{"formula": "Mg3WN4", "sg": "Pmn2_1", "case": "point defect V_{Mg}, under growth conditions most conducive to the defect, on the 2a site at (0, 0.16, 0)", "xc": "r2SCAN with HSE06 band edges", "defect formation enthalpy with the Fermi energy at midgap [eV]": 3.73}